r²SCAN+D4 gives the (10-10) surface of wurtzite CdTe in P63mc (8.1 Å film) an ionization potential of 5.5 eV. Experiment gives CdTe (F-43m) an ionisation energy of 5.8 eV. PBE predicts that the (100) surface of rutile SnO2 in P42/mnm (9.6 Å film) has an ionization potential of 8.0 eV. In the lab, SnO2 (P42/mnm) shows an ionisation energy of 7.9 eV.